| crystal | space group | system | method | remark | result |
|---|---|---|---|---|---|
| Mg3CdTe4 | No. 215 | Gd_Mg defect, ordered structure, atoms exchanged with the bulk elements | r2SCAN+rVV10 with HSE06 band edges | the guest's 4f shell is frozen; not checked against measurements | defect formation energy E^f for a mid-gap Fermi level -0.64 eV; equilibrium charge state for a mid-gap Fermi level 1 e |
| ZrSiO4 | No. 141 | Sc_Si defect, atoms exchanged with reservoirs of the pure elements | hybrid DFT (HSE06) | a hybrid suits this metal reservoir poorly; not checked against measurements | defect formation energy E^f for a mid-gap Fermi level 1.00 eV; equilibrium charge state for a mid-gap Fermi level -1 e; formation energy E_f of the defect with charge -1 for a Fermi level at the top of the valence band 4.23 eV |
| rutile GeO2 | No. 136 | Gd incorporated on the Ge sublattice, with the pure elements as reservoirs | hybrid DFT (HSE06) | the guest's 4f shell is frozen; not checked against measurements | defect formation energy E^f for a mid-gap Fermi level -0.98 eV; equilibrium charge state for a mid-gap Fermi level -1 e; formation energy E_f of the defect with charge +1 for a Fermi level at the top of the valence band 0.38 eV; formation energy E_f of the defect with charge 0 for a Fermi level at the top of the valence band 0.50 eV; formation energy E_f of the defect with charge -1 for a Fermi level at the top of the valence band 0.91 eV |
| ceria (CeO2) | - | Cr_Ce defect, atoms exchanged with reservoirs of the pure elements | rev-vdW-DF2 with HSE06 band edges | not checked against measurements | defect formation energy E^f for a mid-gap Fermi level 6.31 eV; equilibrium charge state for a mid-gap Fermi level 2 e |
| cristobalite-like GeSe2 | I-42d | Cd on Ge's site, with the pure elements as reservoirs | hybrid DFT (HSE06) | not checked against measurements | defect formation energy E^f for a mid-gap Fermi level 0.87 eV; equilibrium charge state for a mid-gap Fermi level -2 e; formation energy E_f of the defect with charge 0 for a Fermi level at the top of the valence band 1.06 eV; formation energy E_f of the defect with charge -2 for a Fermi level at the top of the valence band 3.32 eV |
| tetragonal PbTiO3 | P4mm | Ag on Pb's site, with the pure elements as reservoirs | hybrid DFT (HSE06) | not checked against measurements | defect formation energy E^f for a mid-gap Fermi level 1.82 eV; equilibrium charge state for a mid-gap Fermi level -1 e; formation energy E_f of the defect with charge -1 for a Fermi level at the top of the valence band 3.38 eV |
| rhombohedral Bi2Se3 | No. 166 | O_i defect, atoms exchanged with reservoirs of the pure elements | r2SCAN+rVV10 with HSE06 band edges | a lower state may be missing; not checked against measurements | defect formation energy E^f for a mid-gap Fermi level -0.19 eV; equilibrium charge state for a mid-gap Fermi level 0.00 e |
| Ga3AlP4 | No. 215 | Mg_Al defect, ordered structure, atoms exchanged with the bulk elements | hybrid DFT (HSE06) | not checked against measurements | defect formation energy E^f for a mid-gap Fermi level 0.72 eV; equilibrium charge state for a mid-gap Fermi level -1 e; formation energy E_f of the defect with charge -1 for a Fermi level at the top of the valence band 1.87 eV |
| YAl3N4 | No. 8 | Pd_Al defect, ordered compound, not a random alloy, Wyckoff site 2a, 4 × N at d_avg = 1.95 Å, Δμ_i = 0 for every element i (relative to the pure element) | hybrid DFT (HSE06) | a hybrid suits this metal reservoir poorly; not checked against measurements | defect formation energy E^f for a mid-gap Fermi level 5.75 eV; equilibrium charge state for a mid-gap Fermi level -1 e; formation energy E_f of the defect with charge +3 for a Fermi level at the top of the valence band 3.49 eV; formation energy E_f of the defect with charge +2 for a Fermi level at the top of the valence band 4.07 eV; formation energy E_f of the defect with charge 0 for a Fermi level at the top of the valence band 5.90 eV; formation energy E_f of the defect with charge -1 for a Fermi level at the top of the valence band 7.61 eV |
| Ga7AlAs8 | No. 216 | In_Al defect, ordered structure, atoms exchanged with the bulk elements | rev-vdW-DF2 with HSE06 band edges | not checked against measurements | defect formation energy E^f for a mid-gap Fermi level 0.86 eV; equilibrium charge state for a mid-gap Fermi level 0.00 e |
| orthorhombic Sb2Se3 | Pnma | interstitial Ni, with the pure elements as reservoirs | rev-vdW-DF2 with HSE06 band edges | a lower state may be missing; not checked against measurements | defect formation energy E^f for a mid-gap Fermi level 0.37 eV; equilibrium charge state for a mid-gap Fermi level 0.00 e |
| MgZnSe2 | No. 115 | Si_Zn defect, ordered structure, atoms exchanged with the bulk elements | hybrid DFT (HSE06) | not checked against measurements | defect formation energy E^f for a mid-gap Fermi level 2.09 eV; equilibrium charge state for a mid-gap Fermi level 2 e; formation energy E_f of the defect with charge +2 for a Fermi level at the top of the valence band -0.85 eV; formation energy E_f of the defect with charge 0 for a Fermi level at the top of the valence band 3.04 eV |